At the r2SCAN meta-GGA level, La5Y2In4 in P2/m (remark: metallic, and in good metals electrons carry most of the heat) shows a ratio of bulk to shear moduli (K/G) of 1.95, a v_l of 3.37 km/s, a transverse wave speed c_T of 1.86 km/s, a Debye sound velocity v_D of 2.07 km/s, a T_D of 197 K and a minimum lattice contribution to the thermal conductivity of 0.40 W/m·K.

At the r2SCAN+U+rVV10 shifted to the HSE06 gap level, RbAg2MnCl8 in P-1 shows a long-wavelength limit of the optical refractive index n_∞ of 2.22, an optical permittivity ε_opt of 4.91, a n at 589 nm of 1.88, an optical anisotropy Δn in the long-wavelength limit of 0.568, a birefringence at a wavelength of 589 nm of 0.852 and a threshold energy for direct absorption of 1 per micrometer of 1.41 eV.

At the r2SCAN meta-GGA level, wurtz-stannite Ag2CdGeS4 shows an Ag-site V_zz of 4.38 ×10²¹ V/m², an Ag quadrupolar asymmetry parameter η_Q of 0.77, a Cd-site V_zz of 2.72 ×10²¹ V/m², a Cd quadrupolar asymmetry parameter η_Q of 0.39, a Ge-site V_zz of 0.66 ×10²¹ V/m² and a Ge quadrupolar asymmetry parameter η_Q of 0.51.

According to r2SCAN+rVV10, C11H11NO4 in P21 has a carbon 2p occupation number per atom of 2.6, a C 2p-band center vs. VBM (occupied states) of -4.52 eV, a hydrogen 1s occupation number per atom of 0.7, a H 1s-band center vs. VBM (occupied states) of -5.36 eV, an oxygen 2p occupation number per atom of 4.6 and an O 2p-band center vs. VBM (occupied states) of -3.99 eV.

At the r2SCAN meta-GGA level, NaCrSnS4 in Pm shows an atomic volume of 22 A^3/atom.

At the r2SCAN+rVV10 level, C15H14ClN3O5 in P-1 shows a nitrogen 2p occupation number per atom of 2.8, a N 2p-band center vs. VBM (occupied states) of -5.85 eV, a chlorine 3p occupation number per atom of 5.0 and a Cl 3p-band center vs. VBM (occupied states) of -3.44 eV.

At the r2SCAN+rVV10 level, Ni2SbTe2 in P63/mmc shows an elastic stiffness C11 of 140 GPa, an elastic stiffness C12 of 73.9 GPa, an elastic stiffness C13 of 30.7 GPa, an elastic stiffness C33 of 44.8 GPa and an elastic stiffness C44 of 21.2 GPa.

According to r2SCAN+U, FeSn2F11 in Ibam has a T_N of 13 K, a molecular-field ordering temperature of 20 K, a Curie–Weiss θ of -21 K, a bandwidth of spin-wave excitations of 2.1 meV, a highest magnon speed of 1.2 km/s and a smallest spin wave velocity of 0.76 km/s.